DFT results

When GeO₈Si₂Sn (No. 35) is calculated with PBEsol+D3 (remark: doubtful: it includes the strain energy of another functional's geometry), the formation enthalpy is -2.24 eV atom⁻¹.